First-principles data

Q: What does ωB97M-V/SMD//B3LYP-D4 with no outer waters give for [Sc(C6H4O2)2(H2O)2]- (solvent: water) (distorted octahedral, singlet, ligand bound by 4 phenolic O; ligand, in any protonation state: catecholate)?
A: The Sc charge in Knizia's intrinsic atomic orbital scheme is 1.36 e, the mean intrinsic atomic orbital charge per catecholate ligand is -1.34 e, the average IAO charge per water ligand is 0.16 e and the IAO charge on the most positive H is 0.435 e.